Simulation summary

crystal  space group  theory  electronic DOS in a window of about ±0.4 eV centered on the Fermi energy [states/eV per atom]
MoNb3S7Se  R3m  DFT (LDA)  0.563